With r²SCAN on HSE06 geometries, we obtain for the (N_O + Al_Zr) complex in monoclinic ZrO2 (charge +1, spin 1/2, on the O site with 3 Zr at a mean 2.09 Å, about C1 symmetry, nucleus: Zr with 6 O at 2.03 to 2.30 Å and 1 N at 2.24 Å, 2.24 Å from the atom with the most spin) (remark: this charge is never the stable one; the isotropic part is numerically unsure by about 3 MHz; the isotropic part lacks core polarization; in a test radical the isotropic part was over 25% off the all-electron value) an isotropic ⁹¹Zr hyperfine coupling a of 8.53 MHz.
With r²SCAN on HSE06 geometries, we obtain for the (Sc_Hf + Al_Zr) complex in HfZrO4 (#7) (polar orthorhombic phase, Hf and Zr in alternate (001) planes, charge -1, spin 1/2, about C1 symmetry, nucleus: Zr with 7 O at 2.03 to 2.31 Å, 4.72 Å from the atom with the most spin) (remark: this charge is never the stable one; the isotropic part is numerically unsure by about 3 MHz; the isotropic part lacks core polarization; in a test radical the isotropic part was over 25% off the all-electron value) an isotropic ⁹¹Zr hyperfine coupling a of -2.94 MHz.
Calculations on the (H_i + V_O) complex in zircon (ZrSiO4) (charge 0, spin 1/2, about Cs symmetry, nucleus: Zr with 7 O at 2.14 to 2.29 Å, with the most spin) with r²SCAN on HSE06 geometries (remark: hardly checked against measurements for such a metal; this charge is never the stable one; much of the isotropic part may be the PAW potential's error; the isotropic part is numerically unsure by about 3 MHz; the orbital term is left out, and may be large; the isotropic part lacks core polarization; in a test radical the isotropic part was over 25% off the all-electron value) yield an isotropic ⁹¹Zr hyperfine coupling a of 46.2 MHz.